AgAmBr$_6$ (C2/m) was studied in r²SCAN+rVV10, where its hole effective mass at 8° from [101] equals 1.3 m_0, its hole effective mass at 11° from [10$\bar{1}$] equals 3.7 m_0 and its hole mass along the b-axis equals 24 m_0.